formula	case	method	remark	result
Si(110), with one H on each top Si atom	etch step (*Si)(*SiH)2SiH + H2O(g) → (*Si)(*SiH)2Si(OH) + H2(g) (H2O replacing H), 1.25 nm² cell	transition-state theory on HSE06-D3(BJ)//r2SCAN+rVV10 with a CCSD(T) cluster correction	r2SCAN+rVV10 missed its lab check on barriers	log10(r/s⁻¹) for barrier crossing per vacant site from the gas at 1 Torr and 25 °C -25.5; log10(r/s⁻¹) for barrier crossing per vacant site from the gas at 1 Torr and 250 °C -13.6; log10(r/s⁻¹) for barrier crossing per vacant site from the gas at 1 Torr and 600 °C -7.2; log10(k/s⁻¹) for barrier crossing from the adsorbed state at 25 °C -19.2
OH-terminated amorphous SiO$_{2}$ (4.1 OH nm⁻²)	etch step (*O)SiF3 + H2(g) → *OH + SiHF3(g) (H2 breaking the last Si-O back bond; once the site has reacted with 2 HF), Si site with initial Si-F bond lengths of 1.56, 1.57 and 1.57 Å and Si-O of 1.60 Å, cleavage of the 1.60 Å bond, 1.45 nm² surface cell	transition-state theory on HSE06-D3(BJ)//r2SCAN+rVV10 with a CCSD(T) cluster correction	r2SCAN+rVV10 missed its lab check on barriers; one patch of a glass that a learned potential made; one site of one small amorphous model; the surface is metastable, as it has a lower form	log10(r/s⁻¹) for barrier crossing per vacant site from the gas at 1 Torr and 25 °C -41.0; log10(r/s⁻¹) for barrier crossing per vacant site from the gas at 1 Torr and 250 °C -21.8; log10(r/s⁻¹) for barrier crossing per vacant site from the gas at 1 Torr and 600 °C -11.6